Relaxed structures from a DFT study of interstitial Si at the C core of the basal 90° Shockley partial in SiC (P63mc)

They can include metastable forms and reference structures, such as a clean host or a free molecule. Learned potentials proposed many of the starting structures, and made any amorphous part.

The defect in the dipole's cell (C448Si449, charge +2), relaxed in r2SCAN:
897
Lattice="19.5304 -20.1947 -1.4829 17.7455 20.1947 1.5496 0 0 12.3107" pbc="T T T"
C 19.065 -17.974 -0.006
Si 20.859 -17.344 0.004
C 20.955 -15.451 0.015
C 15.671 -15.425 -0.003
Si 17.447 -14.803 0.006
Si 22.746 -14.821 0.025
C 17.488 -12.911 0.021
C 22.798 -12.919 0.037
Si 15.728 -12.279 0.019
Si 21.029 -12.289 0.032
C 10.425 -10.399 0.02
C 15.732 -10.4 0.031
C 21.049 -10.395 0.043
Si 13.962 -9.778 0.027
Si 19.273 -9.769 0.04
C 8.647 -7.928 0.011
C 13.948 -7.896 0.037
Si 10.419 -7.335 0.03
C 10.412 -5.475 0.043
C 31.803 -5.328 0.033
Si 6.914 -4.83 -0.008
Si 28.18 -4.595 0.033
C 6.967 -2.96 -0.03
C 33.712 -2.819 0.009
C 28.168 -2.616 -0.001
Si 5.265 -2.251 -0.032
Si 31.946 -2.163 -0.011
Si 26.372 -12.313 0.055
C 26.392 -10.399 0.055
Si 24.614 -9.753 0.052
C 19.262 -7.874 0.053
C 24.617 -7.837 0.061
C 29.968 -7.839 0.051
Si 15.715 -7.278 0.051
Si 21.034 -7.24 0.06
Si 26.4 -7.19 0.063
C 15.677 -5.399 0.069
C 20.992 -5.348 0.076
C 26.388 -5.266 0.075
Si 12.145 -4.808 0.06
Si 17.427 -4.746 0.071
Si 22.759 -4.701 0.085
C 12.092 -2.903 0.072
C 17.332 -2.851 0.088
C 22.656 -2.804 0.112
Si 10.301 -2.357 0.124
Si 15.55 -2.239 0.092
Si 20.838 -2.194 0.102
Si 26.242 -2.096 0.117
C 15.309 -0.355 0.095
C 20.634 -0.308 0.123
Si 13.447 0.244 0.085
Si 18.838 0.318 0.109
Si 24.054 0.377 0.168
C 25.857 -0.226 0.269
C 9.724 -0.548 0.431
C 8.195 -0.551 1.204
C 29.519 -0.197 1.322
Si 31.384 0.402 1.447
Si 18.216 -17.334 1.531
C 18.306 -15.443 1.545
Si 14.822 -14.775 1.539
Si 7.763 -7.331 1.548
C 7.776 -5.472 1.537
C 4.399 -2.878 1.51
C 30.978 -2.761 1.538
Si 7.857 -2.382 1.492
Si 2.67 -2.216 1.502
Si 34.643 -2.194 1.545
Si 29.186 -2.081 1.509
C 2.84 -0.319 1.488
C 34.836 -0.298 1.512
Si 4.638 0.304 1.485
Si 36.637 0.329 1.536
C 4.87 2.195 1.498
C 31.559 2.279 1.511
Si 6.708 2.797 1.513
Si 33.342 2.884 1.528
Si 28.168 3.028 1.52
C 6.779 4.695 1.529
C 28.172 4.871 1.544
Si 29.941 5.458 1.543
C 12.197 9.758 1.546
Si 10.423 10.424 1.541
Si 15.766 10.392 1.548
C 15.789 12.296 1.534
C 21.093 12.287 1.545
Si 17.573 12.922 1.536
Si 22.862 12.897 1.549
Si 12.235 12.959 1.53
C 17.628 14.816 1.522
C 22.894 14.773 1.537
Si 19.415 15.447 1.526
Si 14.087 15.473 1.513
C 19.521 17.345 1.511
Si 17.776 17.989 1.501
C 23.622 -15.461 1.563
Si 20.088 -14.812 1.554
C 14.846 -12.894 1.554
C 20.138 -12.915 1.567
C 25.469 -12.937 1.589
Si 13.085 -12.266 1.552
Si 18.374 -12.288 1.564
Si 23.696 -12.293 1.58
C 13.083 -10.4 1.563
C 18.386 -10.401 1.575
C 23.719 -10.39 1.588
Si 11.31 -9.794 1.561
Si 16.616 -9.775 1.573
Si 21.94 -9.76 1.585
Si 27.286 -9.755 1.596
C 11.303 -7.929 1.566
C 16.601 -7.888 1.586
C 21.935 -7.857 1.596
C 27.295 -7.827 1.6
Si 13.06 -7.296 1.576
Si 18.367 -7.256 1.592
Si 23.713 -7.218 1.603
Si 29.077 -7.187 1.588
C 13.032 -5.419 1.588
C 18.323 -5.368 1.606
C 23.681 -5.316 1.618
C 29.09 -5.25 1.576
Si 9.541 -4.896 1.594
Si 14.775 -4.766 1.599
Si 20.081 -4.724 1.615
Si 25.459 -4.657 1.624
Si 30.916 -4.673 1.568
C 9.556 -3.062 1.639
C 14.68 -2.871 1.612
C 19.976 -2.83 1.633
Si 12.891 -2.265 1.633
Si 18.176 -2.212 1.626
C 17.975 -0.326 1.63
Si 16.162 0.295 1.623
C 10.479 2.096 1.611
C 15.945 2.185 1.603
C 21.265 2.23 1.628
C 26.435 2.39 1.626
Si 12.287 2.748 1.599
Si 17.709 2.831 1.608
Si 22.994 2.888 1.631
C 12.223 4.649 1.576
C 17.612 4.717 1.591
C 22.924 4.768 1.603
Si 8.594 5.291 1.566
Si 14.008 5.311 1.581
Si 19.377 5.364 1.594
Si 24.662 5.444 1.592
C 8.618 7.217 1.554
C 13.981 7.218 1.568
C 19.334 7.255 1.577
C 24.641 7.313 1.577
C 29.946 7.326 1.561
Si 12.192 7.842 1.557
Si 17.55 7.87 1.57
Si 22.865 7.905 1.578
Si 28.175 7.936 1.562
C 17.542 9.761 1.556
C 22.853 9.777 1.565
Si 21.082 10.401 1.56
Si 26.394 10.4 1.567
C 25.378 -2.749 1.659
Si 23.52 -2.165 1.655
C 12.577 -0.391 1.65
C 23.267 -0.279 1.706
Si 21.46 0.34 1.663
Si 10.669 0.207 1.797
Si 26.568 0.561 1.807
Si 7.466 0.219 2.854
Si 28.891 0.569 2.877
C 7.005 -2.963 3.049
Si 5.313 -2.246 3.03
C 5.581 -0.351 2.958
C 32.196 -0.267 2.992
Si 2.006 0.323 3.02
Si 34.004 0.347 3.042
C 7.652 2.117 3.017
C 2.191 2.215 3.025
Si 4.001 2.839 3.03
C 16.866 17.355 3.042
C 19.066 -17.972 3.069
Si 20.86 -17.342 3.078
C 15.672 -15.425 3.075
C 20.955 -15.449 3.091
Si 17.447 -14.803 3.085
Si 22.747 -14.821 3.1
C 17.489 -12.911 3.099
C 22.798 -12.919 3.114
Si 15.729 -12.279 3.096
Si 21.029 -12.288 3.11
Si 26.373 -12.312 3.129
C 10.425 -10.402 3.099
C 15.733 -10.402 3.107
C 21.048 -10.395 3.12
C 26.393 -10.398 3.132
Si 13.964 -9.781 3.103
Si 19.273 -9.768 3.117
Si 24.614 -9.752 3.13
C 8.647 -7.932 3.091
C 13.95 -7.903 3.111
C 19.261 -7.873 3.128
C 24.618 -7.837 3.139
C 29.968 -7.838 3.129
Si 10.421 -7.347 3.108
Si 15.711 -7.272 3.121
Si 21.034 -7.24 3.136
Si 26.401 -7.19 3.142
C 10.421 -5.498 3.123
C 15.67 -5.388 3.132
C 20.991 -5.347 3.15
C 31.803 -5.327 3.11
Si 6.929 -4.835 3.071
Si 12.154 -4.824 3.134
Si 17.422 -4.742 3.142
Si 28.184 -4.6 3.116
C 33.712 -2.819 3.086
C 28.177 -2.625 3.085
Si 15.531 -2.234 3.148
Si 31.948 -2.161 3.067
C 13.252 2.155 3.14
C 34.175 2.236 3.066
C 28.989 2.397 3.056
Si 9.527 2.696 3.127
Si 15.027 2.807 3.14
Si 30.761 2.954 3.061
C 9.507 4.625 3.109
C 14.933 4.695 3.124
C 20.277 4.738 3.138
C 25.548 4.839 3.131
C 30.797 4.82 3.081
Si 5.895 5.347 3.061
Si 11.306 5.281 3.113
Si 16.706 5.344 3.127
Si 22.029 5.389 3.138
Si 27.299 5.48 3.093
C 11.299 7.204 3.1
C 16.665 7.24 3.112
C 21.993 7.274 3.119
C 27.292 7.338 3.1
Si 9.518 7.859 3.09
Si 14.876 7.857 3.104
Si 20.213 7.885 3.115
Si 25.517 7.928 3.112
C 9.53 9.779 3.081
C 14.873 9.756 3.09
C 20.202 9.767 3.101
C 25.509 9.789 3.107
Si 13.096 10.398 3.084
Si 18.429 10.397 3.094
Si 23.733 10.399 3.103
C 13.117 12.313 3.071
C 18.448 12.292 3.078
C 23.737 12.272 3.091
Si 14.91 12.93 3.071
Si 20.223 12.917 3.081
C 14.962 14.829 3.056
C 20.273 14.804 3.068
Si 22.05 15.424 3.074
Si 16.762 15.455 3.058
C 26.391 -5.267 3.153
Si 22.758 -4.701 3.16
C 12.106 -2.941 3.16
C 17.321 -2.848 3.155
C 22.654 -2.804 3.185
Si 10.338 -2.392 3.2
Si 20.833 -2.194 3.173
Si 26.265 -2.102 3.199
C 15.319 -0.351 3.15
C 20.622 -0.308 3.189
Si 13.502 0.268 3.155
Si 18.815 0.318 3.167
Si 24.085 0.388 3.248
C 18.617 2.209 3.152
C 23.881 2.268 3.176
Si 20.366 2.854 3.158
Si 25.576 2.984 3.176
C 25.949 -0.218 3.36
C 9.949 -0.556 3.472
C 8.328 -0.529 4.288
C 29.606 -0.204 4.409
C 2.889 -0.316 4.538
Si 4.717 0.301 4.51
Si 31.407 0.39 4.529
Si 18.218 -17.333 4.608
C 23.626 -15.467 4.633
C 18.307 -15.443 4.622
Si 14.823 -14.774 4.617
Si 20.089 -14.812 4.631
C 14.848 -12.893 4.632
C 20.139 -12.915 4.645
Si 13.087 -12.266 4.631
Si 18.374 -12.288 4.641
C 13.086 -10.4 4.642
Si 11.312 -9.798 4.64
Si 16.616 -9.775 4.648
C 11.306 -7.936 4.647
Si 7.764 -7.329 4.628
C 7.783 -5.468 4.621
Si 30.92 -4.675 4.647
C 4.418 -2.867 4.572
C 30.989 -2.769 4.619
Si 7.914 -2.359 4.562
Si 2.686 -2.213 4.567
Si 34.645 -2.194 4.622
Si 29.206 -2.074 4.59
C 34.839 -0.297 4.587
Si 36.638 0.331 4.609
C 4.895 2.192 4.552
C 31.568 2.276 4.59
Si 6.734 2.779 4.552
Si 33.344 2.884 4.607
Si 28.159 3.036 4.623
C 6.79 4.685 4.589
C 28.173 4.879 4.624
Si 8.599 5.295 4.627
Si 29.941 5.461 4.626
C 8.619 7.22 4.626
C 13.984 7.222 4.645
C 29.948 7.328 4.639
Si 12.194 7.845 4.639
Si 28.176 7.935 4.641
C 12.198 9.76 4.625
C 17.543 9.761 4.636
C 22.854 9.776 4.644
Si 10.423 10.425 4.62
Si 15.766 10.392 4.629
Si 21.083 10.401 4.638
Si 26.393 10.397 4.646
C 15.79 12.296 4.613
C 21.095 12.287 4.623
Si 17.573 12.922 4.614
Si 22.866 12.897 4.627
Si 12.235 12.959 4.608
C 17.628 14.816 4.6
C 22.903 14.773 4.614
Si 19.416 15.447 4.604
Si 14.087 15.473 4.591
C 19.521 17.344 4.589
Si 17.778 17.989 4.579
C 17.952 19.887 4.56
C 25.47 -12.941 4.661
Si 23.697 -12.295 4.656
C 18.387 -10.401 4.652
C 23.72 -10.391 4.665
Si 21.94 -9.76 4.662
Si 27.286 -9.756 4.673
C 16.6 -7.888 4.657
C 21.935 -7.857 4.673
C 27.295 -7.828 4.678
Si 13.066 -7.309 4.651
Si 18.367 -7.256 4.666
Si 23.713 -7.218 4.68
Si 29.078 -7.187 4.668
C 13.047 -5.44 4.662
C 18.323 -5.368 4.677
C 23.681 -5.316 4.694
C 29.092 -5.25 4.657
Si 9.553 -4.907 4.664
Si 14.788 -4.775 4.674
Si 20.082 -4.725 4.689
Si 25.459 -4.656 4.7
C 9.588 -3.08 4.716
C 14.713 -2.883 4.689
C 19.977 -2.83 4.705
C 25.378 -2.748 4.731
Si 12.94 -2.282 4.683
Si 18.178 -2.213 4.692
Si 23.522 -2.166 4.726
C 12.735 -0.398 4.711
C 17.977 -0.328 4.699
Si 16.165 0.293 4.69
Si 21.465 0.34 4.724
C 10.521 2.093 4.692
C 15.946 2.183 4.686
C 21.265 2.229 4.7
C 26.431 2.396 4.717
Si 12.31 2.763 4.681
Si 17.71 2.83 4.688
Si 22.995 2.886 4.712
C 12.234 4.659 4.659
C 17.613 4.717 4.671
C 22.924 4.767 4.679
Si 14.015 5.317 4.659
Si 19.377 5.364 4.673
Si 24.663 5.443 4.671
C 19.335 7.255 4.657
C 24.642 7.312 4.654
Si 17.55 7.871 4.65
Si 22.865 7.904 4.656
C 23.279 -0.281 4.768
Si 10.912 0.208 4.808
Si 26.646 0.559 4.975
Si 28.835 0.559 5.919
C 5.575 -0.344 6.026
Si 7.447 0.243 5.978
C 19.071 -17.974 6.144
Si 6.938 -4.806 6.148
C 7.022 -2.911 6.122
Si 5.314 -2.233 6.096
Si 31.955 -2.161 6.147
C 32.216 -0.27 6.074
Si 2.022 0.322 6.074
Si 34.012 0.346 6.121
C 7.635 2.135 6.082
C 2.199 2.214 6.092
C 34.18 2.236 6.144
C 29.004 2.403 6.132
Si 4.01 2.833 6.091
Si 30.76 2.952 6.139
Si 5.899 5.341 6.127
C 13.118 12.313 6.149
Si 14.91 12.93 6.149
C 14.962 14.829 6.133
C 20.279 14.808 6.144
Si 22.058 15.432 6.145
Si 16.762 15.455 6.135
C 16.867 17.354 6.118
Si 20.867 -17.346 6.15
C 20.959 -15.452 6.167
C 15.674 -15.425 6.153
Si 17.448 -14.803 6.163
Si 22.751 -14.825 6.175
C 17.49 -12.911 6.177
C 22.801 -12.922 6.191
Si 15.73 -12.279 6.174
Si 21.031 -12.29 6.187
Si 26.371 -12.314 6.205
C 10.426 -10.399 6.179
C 15.734 -10.401 6.185
C 21.049 -10.396 6.197
C 26.392 -10.4 6.209
Si 13.964 -9.781 6.184
Si 19.273 -9.769 6.194
Si 24.614 -9.753 6.207
C 8.649 -7.929 6.171
C 13.951 -7.901 6.196
C 19.261 -7.874 6.204
C 24.618 -7.836 6.217
C 29.968 -7.84 6.208
Si 10.425 -7.348 6.187
Si 15.716 -7.281 6.196
Si 21.034 -7.241 6.212
Si 26.401 -7.188 6.219
C 10.432 -5.495 6.202
C 15.683 -5.404 6.206
C 20.992 -5.348 6.225
C 26.39 -5.264 6.231
C 31.805 -5.33 6.189
Si 12.18 -4.852 6.202
Si 17.432 -4.749 6.218
Si 22.759 -4.701 6.236
Si 28.182 -4.591 6.193
C 12.178 -2.985 6.227
C 17.346 -2.855 6.231
C 33.717 -2.822 6.164
C 28.174 -2.61 6.16
Si 10.425 -2.421 6.239
Si 15.569 -2.245 6.22
Si 20.839 -2.196 6.244
C 15.357 -0.358 6.241
Si 18.841 0.316 6.228
C 13.238 2.118 6.238
C 18.624 2.207 6.227
Si 9.493 2.72 6.171
Si 15.021 2.794 6.227
Si 20.37 2.853 6.235
C 9.497 4.637 6.171
C 14.925 4.683 6.205
C 20.279 4.737 6.215
C 25.543 4.843 6.211
C 30.802 4.822 6.159
Si 11.299 5.272 6.19
Si 16.702 5.339 6.207
Si 22.03 5.389 6.215
Si 27.295 5.481 6.173
C 11.298 7.197 6.179
C 16.662 7.237 6.191
C 21.994 7.274 6.197
C 27.291 7.34 6.179
Si 9.518 7.856 6.166
Si 14.872 7.852 6.185
Si 20.215 7.886 6.193
Si 25.516 7.928 6.191
C 9.53 9.778 6.159
C 14.872 9.753 6.171
C 20.203 9.769 6.179
C 25.509 9.789 6.187
Si 13.095 10.398 6.163
Si 18.43 10.398 6.172
Si 23.734 10.4 6.182
C 18.45 12.294 6.156
C 23.739 12.275 6.17
Si 20.226 12.92 6.158
C 22.658 -2.804 6.258
Si 26.243 -2.084 6.28
C 20.639 -0.31 6.254
Si 13.529 0.24 6.264
Si 24.071 0.373 6.336
C 23.873 2.263 6.256
Si 25.567 2.984 6.252
C 10.473 -0.604 6.35
C 25.859 -0.225 6.446
C 29.615 -0.2 7.474
C 4.415 -2.862 7.643
Si 2.68 -2.213 7.639
C 8.042 -0.387 7.611
C 2.865 -0.317 7.606
Si 4.677 0.302 7.584
Si 31.4 0.384 7.599
C 4.881 2.19 7.626
Si 6.71 2.789 7.632
C 17.962 19.887 7.625
Si 18.221 -17.336 7.684
C 23.626 -15.469 7.713
C 18.31 -15.445 7.7
Si 14.823 -14.774 7.693
Si 20.092 -14.815 7.708
C 14.848 -12.893 7.71
C 20.14 -12.917 7.722
C 25.47 -12.941 7.741
Si 13.086 -12.265 7.708
Si 18.376 -12.289 7.719
Si 23.697 -12.295 7.734
C 13.085 -10.398 7.721
C 18.388 -10.402 7.73
C 23.719 -10.392 7.743
Si 11.311 -9.793 7.721
Si 16.618 -9.777 7.726
Si 21.94 -9.761 7.74
C 11.307 -7.926 7.731
C 16.604 -7.891 7.736
Si 7.762 -7.322 7.703
Si 13.068 -7.306 7.74
Si 18.37 -7.26 7.744
Si 29.077 -7.186 7.745
C 7.776 -5.458 7.697
C 29.091 -5.248 7.733
Si 9.535 -4.892 7.72
Si 30.919 -4.674 7.724
C 9.549 -3.047 7.734
C 30.989 -2.769 7.695
Si 13.062 -2.372 7.716
Si 7.87 -2.285 7.664
Si 34.649 -2.194 7.698
Si 29.207 -2.061 7.663
C 34.848 -0.298 7.664
Si 16.256 0.293 7.745
Si 36.646 0.329 7.681
C 31.572 2.274 7.667
Si 33.345 2.882 7.684
Si 28.16 3.032 7.689
C 12.195 4.594 7.738
C 6.781 4.69 7.664
C 17.615 4.716 7.749
C 28.172 4.879 7.7
Si 8.589 5.297 7.701
Si 13.99 5.288 7.736
Si 24.66 5.445 7.748
Si 29.941 5.46 7.701
C 8.616 7.219 7.702
C 13.972 7.203 7.722
C 19.335 7.255 7.734
C 24.64 7.314 7.733
C 29.947 7.329 7.717
Si 12.188 7.84 7.717
Si 17.55 7.871 7.727
Si 22.865 7.906 7.734
Si 28.176 7.936 7.72
C 12.197 9.756 7.704
C 17.543 9.761 7.713
C 22.854 9.778 7.722
Si 10.423 10.422 7.698
Si 15.766 10.391 7.707
Si 21.084 10.404 7.715
Si 26.394 10.399 7.725
C 15.79 12.295 7.691
C 21.099 12.293 7.701
Si 17.574 12.923 7.692
Si 22.87 12.907 7.704
Si 12.236 12.958 7.686
C 17.631 14.817 7.677
C 22.911 14.79 7.69
Si 19.419 15.45 7.677
Si 14.088 15.472 7.669
C 19.528 17.346 7.656
Si 17.783 17.99 7.65
Si 27.285 -9.757 7.751
C 21.934 -7.857 7.751
C 27.295 -7.828 7.755
Si 23.712 -7.218 7.757
C 13.055 -5.423 7.758
C 18.329 -5.373 7.756
C 23.679 -5.317 7.772
Si 14.823 -4.808 7.756
Si 20.088 -4.727 7.766
Si 25.456 -4.655 7.779
C 14.791 -2.936 7.776
C 19.991 -2.833 7.782
C 25.37 -2.752 7.812
Si 18.201 -2.22 7.769
Si 23.514 -2.163 7.807
C 18.033 -0.333 7.765
Si 9.82 0.212 7.798
Si 21.452 0.336 7.809
C 10.322 2.061 7.766
C 15.96 2.18 7.764
C 21.259 2.227 7.78
C 26.428 2.395 7.788
Si 12.239 2.658 7.758
Si 17.722 2.832 7.765
Si 22.991 2.883 7.787
C 22.922 4.766 7.758
Si 19.38 5.364 7.75
C 12.965 -0.506 7.882
C 23.246 -0.282 7.854
Si 26.629 0.55 8.028
Si 28.825 0.552 8.969
C 32.217 -0.27 9.149
Si 7.205 0.276 9.141
C 19.069 -17.975 9.225
Si 20.865 -17.348 9.233
C 20.959 -15.454 9.246
C 15.674 -15.426 9.23
Si 17.448 -14.804 9.239
C 8.65 -7.92 9.245
Si 6.928 -4.802 9.227
C 6.997 -2.911 9.204
C 33.718 -2.822 9.241
C 28.17 -2.61 9.235
Si 5.278 -2.235 9.188
Si 31.956 -2.16 9.221
C 5.429 -0.341 9.152
Si 2.01 0.32 9.155
Si 34.012 0.345 9.197
C 2.196 2.21 9.172
C 7.55 2.154 9.196
C 34.183 2.235 9.221
C 29.001 2.399 9.204
Si 4.005 2.83 9.176
Si 30.758 2.949 9.21
C 30.802 4.821 9.235
Si 5.897 5.342 9.21
Si 27.295 5.481 9.248
Si 9.515 7.851 9.245
C 14.871 9.747 9.246
C 9.529 9.774 9.237
Si 13.095 10.396 9.24
Si 18.43 10.398 9.249
C 13.118 12.311 9.227
C 18.451 12.295 9.233
C 23.738 12.28 9.247
Si 14.91 12.93 9.226
Si 20.227 12.922 9.236
C 14.963 14.828 9.211
C 20.279 14.811 9.221
Si 22.057 15.437 9.221
Si 16.763 15.456 9.211
C 16.871 17.354 9.192
Si 22.75 -14.826 9.255
C 17.49 -12.912 9.254
C 22.801 -12.922 9.269
Si 15.73 -12.279 9.251
Si 21.031 -12.291 9.265
Si 26.37 -12.314 9.286
C 10.425 -10.398 9.256
C 15.735 -10.4 9.264
C 21.049 -10.396 9.275
C 26.391 -10.4 9.288
Si 13.965 -9.781 9.263
Si 19.273 -9.77 9.273
Si 24.613 -9.752 9.285
C 13.954 -7.901 9.276
C 19.261 -7.874 9.284
C 24.617 -7.836 9.294
C 29.968 -7.84 9.284
Si 10.421 -7.326 9.265
Si 15.722 -7.289 9.281
Si 21.034 -7.241 9.291
Si 26.4 -7.189 9.297
C 10.416 -5.45 9.279
C 15.695 -5.414 9.296
C 20.991 -5.349 9.306
C 26.389 -5.265 9.308
C 31.805 -5.33 9.265
Si 12.163 -4.824 9.286
Si 17.446 -4.756 9.302
Si 22.758 -4.702 9.316
Si 28.181 -4.59 9.268
C 12.123 -2.864 9.306
C 17.373 -2.865 9.316
C 22.654 -2.805 9.341
Si 10.244 -2.486 9.31
Si 15.611 -2.264 9.313
Si 20.836 -2.196 9.33
Si 11.928 -0.787 9.326
C 15.551 -0.37 9.318
C 20.625 -0.311 9.347
Si 13.876 0.318 9.322
Si 18.831 0.314 9.329
C 13.265 2.11 9.3
C 18.621 2.204 9.31
C 23.87 2.262 9.332
Si 9.406 2.737 9.274
Si 15.04 2.825 9.299
Si 20.369 2.851 9.315
Si 25.566 2.984 9.319
C 9.47 4.642 9.26
C 14.926 4.693 9.281
C 20.277 4.736 9.294
C 25.542 4.843 9.287
Si 11.282 5.254 9.267
Si 16.706 5.345 9.283
Si 22.03 5.389 9.293
C 11.293 7.186 9.254
C 16.661 7.238 9.268
C 21.993 7.274 9.275
C 27.29 7.341 9.257
Si 14.867 7.843 9.261
Si 20.214 7.886 9.271
Si 25.516 7.93 9.269
C 20.203 9.77 9.256
C 25.509 9.792 9.265
Si 23.734 10.403 9.259
Si 26.239 -2.084 9.353
C 10.233 -0.617 9.397
Si 24.06 0.371 9.407
C 25.847 -0.225 9.515
C 29.608 -0.202 10.542
C 4.396 -2.87 10.732
Si 2.665 -2.215 10.726
Si 29.204 -2.064 10.735
C 7.912 -0.39 10.682
C 2.823 -0.319 10.706
C 34.837 -0.298 10.747
Si 4.609 0.303 10.702
Si 31.393 0.385 10.667
C 4.858 2.191 10.727
C 31.57 2.273 10.742
Si 6.684 2.801 10.745
Si 14.088 15.472 10.746
C 19.525 17.347 10.734
Si 17.78 17.989 10.728
C 17.954 19.886 10.706
Si 18.218 -17.336 10.764
C 23.622 -15.464 10.798
C 18.307 -15.445 10.777
Si 14.822 -14.774 10.769
Si 20.09 -14.815 10.786
C 14.847 -12.893 10.787
C 20.139 -12.917 10.8
C 25.468 -12.938 10.823
Si 13.085 -12.266 10.786
Si 18.375 -12.289 10.796
Si 23.696 -12.294 10.813
C 13.083 -10.398 10.798
C 18.388 -10.402 10.809
C 23.719 -10.391 10.821
Si 11.311 -9.79 10.795
Si 16.617 -9.777 10.808
Si 21.939 -9.76 10.818
Si 27.285 -9.756 10.829
C 11.304 -7.92 10.801
C 16.604 -7.891 10.822
C 21.934 -7.857 10.829
C 27.294 -7.828 10.833
Si 7.761 -7.324 10.78
Si 13.063 -7.294 10.811
Si 18.37 -7.259 10.827
Si 23.712 -7.218 10.835
Si 29.077 -7.186 10.821
C 7.771 -5.462 10.771
C 13.042 -5.402 10.825
C 18.328 -5.372 10.843
C 29.091 -5.248 10.809
Si 9.522 -4.876 10.831
Si 14.816 -4.803 10.834
Si 30.919 -4.674 10.8
C 14.774 -2.931 10.845
C 30.987 -2.769 10.77
Si 7.816 -2.289 10.762
Si 34.645 -2.195 10.777
C 12.948 -0.495 10.764
Si 36.641 0.328 10.765
C 10.295 2.033 10.83
C 15.953 2.18 10.844
Si 12.223 2.645 10.829
Si 17.718 2.831 10.845
Si 33.344 2.881 10.758
Si 28.16 3.034 10.756
C 12.186 4.586 10.806
C 6.772 4.697 10.76
C 17.613 4.715 10.826
C 22.922 4.767 10.836
C 28.172 4.878 10.776
Si 8.582 5.296 10.796
Si 13.985 5.284 10.816
Si 19.378 5.364 10.828
Si 24.661 5.445 10.824
Si 29.941 5.46 10.776
C 8.614 7.218 10.787
C 13.969 7.199 10.801
C 19.334 7.255 10.811
C 24.641 7.314 10.811
C 29.947 7.329 10.794
Si 12.186 7.837 10.791
Si 17.549 7.87 10.805
Si 22.865 7.906 10.811
Si 28.175 7.936 10.797
C 12.196 9.754 10.78
C 17.543 9.761 10.789
C 22.854 9.779 10.799
Si 10.422 10.422 10.775
Si 15.766 10.39 10.782
Si 21.084 10.404 10.793
Si 26.395 10.403 10.801
C 15.79 12.295 10.767
C 21.097 12.293 10.778
Si 17.574 12.923 10.769
Si 22.867 12.907 10.782
Si 12.235 12.958 10.763
C 17.629 14.817 10.754
C 22.905 14.79 10.768
Si 19.417 15.449 10.755
C 23.679 -5.317 10.851
Si 20.087 -4.727 10.85
Si 25.456 -4.657 10.855
C 9.517 -3.02 10.872
C 19.988 -2.833 10.87
C 25.369 -2.753 10.889
Si 13.044 -2.359 10.907
Si 18.195 -2.218 10.867
Si 23.513 -2.164 10.886
C 18.019 -0.331 10.887
C 23.245 -0.282 10.933
Si 16.234 0.293 10.898
Si 21.451 0.338 10.893
C 21.261 2.228 10.86
C 26.426 2.398 10.859
Si 22.991 2.885 10.862
Si 9.665 0.202 10.961
Si 26.619 0.554 11.076
Si 28.812 0.559 12.018
C 32.186 -0.269 12.235
Si 7.172 0.249 12.21
C 5.406 -0.352 12.251
Si 1.998 0.32 12.254
Si 34.001 0.347 12.281
C 7.563 2.131 12.29
C 2.189 2.211 12.26
C 34.176 2.235 12.3
C 28.999 2.397 12.275
Si 3.996 2.836 12.269
Si 30.756 2.951 12.281
C 9.481 4.625 12.347
C 30.8 4.82 12.311
Si 5.892 5.347 12.298
Si 11.29 5.261 12.344
Si 27.297 5.479 12.324
C 11.294 7.19 12.33
C 16.66 7.235 12.344
C 27.291 7.339 12.334
Si 14.87 7.849 12.336
Si 9.516 7.853 12.324
Si 20.214 7.886 12.348
Si 25.516 7.929 12.345
C 9.53 9.776 12.315
C 14.871 9.751 12.321
C 20.202 9.769 12.333
C 25.509 9.792 12.34
Si 13.095 10.397 12.316
Si 18.429 10.398 12.326
Si 23.733 10.402 12.336
C 13.118 12.312 12.304
C 18.448 12.293 12.311
C 23.737 12.277 12.323
Si 14.91 12.93 12.303
Si 20.223 12.919 12.314
C 14.962 14.829 12.289
C 20.273 14.807 12.299
Si 22.049 15.43 12.303
Si 16.762 15.456 12.29
C 16.869 17.356 12.272
C 13.217 2.119 12.365
C 18.623 2.208 12.39
C 23.873 2.265 12.41
Si 9.449 2.705 12.377
Si 15.009 2.79 12.37
Si 20.37 2.854 12.393
Si 25.568 2.985 12.388
C 14.919 4.679 12.356
C 20.278 4.738 12.371
C 25.544 4.841 12.366
Si 16.699 5.337 12.359
Si 22.03 5.39 12.37
C 21.993 7.274 12.352
C 17.947 19.885 13.794
